Task: estimate the G₀W₀@r2SCAN result for orthorhombic scandium sesquitelluride (space group Fddd, orthorhombic) (start: r²SCAN).
Answer: minimum over k of E_c(k) − E_v(k) in r2SCAN-based G0W0 1.16 eV and smallest vertical gap minus band gap by single-shot GW on r2SCAN orbitals 0.01 eV

Q: What does G₀W₀@r2SCAN give for rhombohedral lithium scandium oxide (space group R-3m, rhombohedral)?
A: The minimum over k of E_c(k) − E_v(k) in r2SCAN-based G0W0 is 7.50 eV and the smallest vertical gap minus band gap by single-shot GW on r2SCAN orbitals is 0.87 eV.